With LDA (VWN), we obtain for a (001)-oriented surface of rock-salt magnesium sulfide (15.7-Å-thick slab) a calculated direct band gap of 2.829 eV.

Calculations on Be4CdS3Se2 [R3m] with HSE06 hybrid DFT yield a calculated direct band gap of 3.159 eV.

With HSE06@PBE, we obtain for the (001) surface of diamond cubic Si [Fd-3m] (4.1 Å film, hydrogen-capped) a calculated direct band gap of 3.401 eV. Experiment gives bulk Si (Fd-3m) a smallest direct gap of 3.4 eV (298 K, at Γ).

With HSE06@PBE, we obtain for a (10-10)-oriented surface of 2H-aluminum phosphide (10.0-Å-thick slab) a calculated direct band gap of 2.728 eV. Measurements on bulk AlP (cubic, F-43m) find a smallest direct gap of 3.6 eV (4.2 K, at Γ point).